Compound & Space group & System & Method & ¹⁷O principal hyperfine coupling constant (smallest in magnitude) [MHz] & ¹⁷O principal hyperfine coupling constant (middle by magnitude) [MHz] & Largest-magnitude principal value of the ¹⁷O hyperfine tensor [MHz] & Core contribution to the ¹⁷O Fermi contact term [MHz] \\
\hline
low quartz (SiO$_{2}$) & - & Ir interstitial, charge +1, spin 1, about C2 symmetry, nucleus: O with 2 Si at 1.63 Å, 2.67 Å from the atom with the most spin, mean of 2 alike & HSE & -14.6 & -14.8 & -28.1 & 3.19 \\
monoclinic HfO$_{2}$ & P2$_{1}$/c, monoclinic & missing O atom complexed with Sn on the Hf site, charge -1, spin 1/2, on the O site with 3 Hf at a mean 2.08 Å, about C1 symmetry, nucleus: O with 3 Hf at 2.07 to 2.18 Å, 2.53 Å from the atom with the most spin & HSE & -27.8 & -28.1 & -36.1 & 1.46 \\